Computed values

PBEsol+D3(BJ) gives AlGaMgSe₂STe (space group P1) a heat of formation of -0.81 eV/atom.
BEEF-vdW predicts that AuBa₂O₂I (space group R-3m) has a heat of formation of -2.07 eV/atom.
r²SCAN+SOC predicts that IrRhAl2 (space group Fm-3m) has a heat of formation of -1.09 eV/atom.
vdW-DF-C09 predicts that ScInSnF6 (space group P3) has a heat of formation of -3.03 eV/atom.
DFT-PBEsol gives Al₂Ga₅InN₂P₆ (space group Cm) a heat of formation of -0.26 eV/atom.
TM gives In₃PtIr₂Mg₃ (space group P-62m) (remark: doubtful: it includes the strain energy of another functional's geometry) a heat of formation of -0.34 eV/atom.
hybrid DFT (HSE06) predicts that Ga₂AsSb (space group P2₁) (remark: doubtful: it includes the strain energy of another functional's geometry) has a heat of formation of 0.02 eV/atom.
SCAN predicts that Pt₃PdTe₇Se (space group P1) (remark: doubtful: it includes the strain energy of another functional's geometry) has a heat of formation of -0.35 eV/atom.